First-principles data

crystal, space group, case, theory, calculated electronic band gap [eV]
RbHgF2Br, P21/m, "(110) surface, 3.9 Å film", GW (G0W0@r2SCAN), 7.21